Computed values

compound & symmetry & case & theory & remark & result & experiment \\
\hline
PbNiC2O6 & R-3m & at 5 GPa & r2SCAN meta-GGA & - & computed band gap 2.3 eV & - \\
orthorhombic CuF2 (copper difluoride) & Cmce, no. 64 & - & r2SCAN+D3(BJ) & not the ground state & density 5.027 g/cm³; mean distance to the nearest neighbour 1.899 Å; lattice constant a 5.150 Å; lattice constant c 4.680 Å; mean distance from the Cu site to its 4 nearest neighbours 1.899 Å & CuF2 (P21/c): density = 4.85 g/cm³ \\
rhombohedral Cr1 N5 W3 Zr1 & R3m, no. 160 & - & MACE-MPA-0 (machine-learned potential) & - & volume 10 Å³ per atom & - \\
triclinic C10H18Br2N4S2Sn & P-1, no. 2 & - & DFT-LDA & doubtful & hole mass (harmonic mean over directions) 5.049 m_e & - \\
tetragonal Fe1 O6 Sr2 Ta1 & P4/mmm, no. 123 & (001) in-plane biaxial strain of +3%, no out-of-plane cell relaxation & v2-sregTM & - & density of states within about 0.2 eV of the Fermi level 0.195 states/eV per atom; spin polarisation near the Fermi level -55.66 %; largest spin moment on one atom 3.835 μB & - \\
CoPS3 & C2/m & - & rev-vdW-DF2 & - & density of states within about 0.2 eV of the Fermi level 0.429 states/eV per atom & - \\
Fe3GaIn2 & P4/mmm & - & HSE06 hybrid DFT & - & computed band gap 0.0 eV & - \\
trigonal Au2 Sc1 Si2 Y1 & P3m1, no. 156 & at 12 gigapascals & r2SCAN meta-GGA & - & change in volume -8.623 % & - \\
rhombohedral AgPO3 (silver(I) metaphosphate) & R-3, no. 148 & cell parameters taken from AgVO3 & revTPSS & doubtful: the gap is so narrow that the bands may be inverted & hole mass (harmonic mean over directions) 1.499 m_e & - \\
tetragonal V4 W1 & I4/m, no. 87 & biaxial ε_∥ = -1%, (001) plane & r2SCAN meta-GGA & - & density of states within about 0.2 eV of the Fermi level 1.333 states/eV per atom; energy relative to the unstrained cell 3.126 meV/atom; mean in-plane stress, positive in tension -3.549 GPa & - \\
rhombohedral C1 Cl2 Lu2 & R-3m, no. 166 & under uniaxial strain of -1% in the [1-100] direction & rev-vdW-DF2 & doubtful & mean electron effective mass 0.44 electron masses & - \\
ilmenite-type MnGeO3 & R-3 & - & r2SCAN meta-GGA & - & lattice constant a 5.017 Å; lattice constant c 14.37 Å; density 5.585 g/cm³; mean distance to the nearest neighbour 1.919 Å; shortest distance from Mn to its first shell of neighbours 2.085 Å; longest distance from Mn to its first shell of neighbours 2.326 Å & a = 5.015 Å (ilmenite, high-pressure phase); MnGeO3 (orthopyroxene (enstatite type), Pbca): density = 4.777 g/cm³ (X-ray lattice constants) \\
orthorhombic Dy1 Ga3 In1 Ti2 & Fmm2, no. 42 & shear strain of +5.4% between the [001] and [010] directions & PBEsol+DMFT & - & largest lasting moment of a d shell in the paramagnet 0.307 μB; largest instantaneous moment of a d shell 1.671 μB; mass enhancement of the quasiparticles 1.216 & - \\
rhombohedral Mg1 Pt4 Zn1 Zr2 & R3m, no. 160 & R3m ordering, 50% unlike pairs & r2SCAN+SOC & - & density of states within about 0.4 eV of the Fermi level 0.493 states/eV per atom & - \\
tetragonal Fe1 Ge2 Mn1 & P4/mmm, no. 123 & P4/mmm ordering, 33% unlike pairs & BEEF-vdW & - & density of states within about 0.4 eV of the Fermi level 0.768 states/eV per atom; spin polarisation near the Fermi level -37.14 %; largest spin moment on one atom 0.829 μB & - \\
double perovskite Sr2AlTaO6 & Fm-3m & - & r2SCAN meta-GGA & - & onset of strong absorption (10 per μm) 4.884 eV; reflectance at 589 nm 12.63 %; refractive index at 589 nm 2.103; extinction coefficient at 589 nm 0.000; refractive index at 193 nm 1.604 & - \\